We ran RPBE on a 4-atom platinum nucleus on clean TiN(111) (Ti-terminated) (putative global minimum, unreacted with the surface) (remark: the same calculation in r2SCAN+rVV10 missed its lab check; a larger cell may hold a lower, longer shape; the slab's magnetism may be an artefact) and found that its −E_form per atom of the adsorbed cluster, relative to isolated adatoms (positive = stable) is 0.08 eV, its single-atom removal energy, referenced to an isolated adatom on the surface is 0.18 eV, its E_form per atom (vs. bulk metal) is -1.42 eV, its E_b/n relative to isolated gas-phase atoms (positive = bound) is 6.25 eV and its E_2 + E_2 − E_N (adsorbed clusters, N the total number of atoms) is 0.26 eV. When a 3-atom Au cluster adsorbed on Si(111) whose top Si atoms each carry one CH3 (putative global minimum, unreacted with the surface) is calculated with DFT-PBEsol (remark: the same calculation in r2SCAN+rVV10 missed its lab check; may include a change of the surface itself), the −E_form per atom of the adsorbed cluster, relative to isolated adatoms (positive = stable) is 1.20 eV and the single-atom removal energy, referenced to an isolated adatom on the surface is 1.16 eV. When Co5 adsorbed on CH3-terminated α-cristobalite SiO2(101) (4.9 Si-CH3/nm²) (putative global minimum, unreacted with the surface) is calculated with DFT-PBEsol (remark: the same calculation in r2SCAN+rVV10 missed its lab check; may include a change of the surface itself; a lower flat form between the capping groups may have been missed; rests on an intact structure that is metastable against reacting with the surface; a cluster changed between flat and heaped in this method; the flat form isn't level), the −E_form per atom of the adsorbed cluster, relative to isolated adatoms (positive = stable) is 2.60 eV, the single-atom removal energy, referenced to an isolated adatom on the surface is 3.40 eV, the E_form per atom (vs. bulk metal) is 2.76 eV, the E_b/n relative to isolated gas-phase atoms (positive = bound) is 3.06 eV and the E_3 + E_2 − E_N (adsorbed clusters, N the total number of atoms) is 3.80 eV.